B2GP-PLYP-D3(BJ)//ωB97X-D3(BJ) gives gaseous Co(allyl)(CO) (name: (allyl)(carbonyl)cobalt) (remark: the singlet is spin-contaminated, so the true gap is probably about twice this) an electronic energy of the singlet relative to the triplet of 0.50 eV.

ωB97M-V//ωB97X-D3(BJ) gives gaseous IrFCl2 (name: dichlorofluoroiridium) (remark: the singlet is spin-contaminated, so the true gap is probably about twice this) an electronic energy of the singlet relative to the triplet of 0.31 eV.